First-principles data

crystal & space group & theory & calculated energy gap [eV] \\
\hline
Y3AlO6 & Cmc21 & HSE06@PBE & 6.1 \\